Computed values

hafnium disilicide (HfSi2) (Cmcm), free-standing (110) slab, 0.83 nm thick,, 14 atomic layers, both faces Si-terminated and cut 0.38 Å above the next Si layer | RPBE on rescaled r²SCAN geometries (remark: not checked against measurements) | excess energy with respect to bulk at 0 K with diamond-cubic silicon as the reference for surplus atoms 0.358 eV per atom | surface energy per nominal area at 0 K (excess atoms referenced to diamond-cubic Si) 1.44 J/m^2